First-principles data

Ag2 Ge1 S3 (No. 44), (100) surface plane, t_film = 3.8 Å
functional: DFT-HSE06
mean distance to the nearest neighbour: 2.246 Å
distance between the film's outermost nuclei: 2.424 Å
shortest distance between two atoms: 2.120 Å

Mo8 Ru1 (No. 139), (110) surface plane, t_film = 19.8 Å
functional: HISS
calculated band gap: 0.00 eV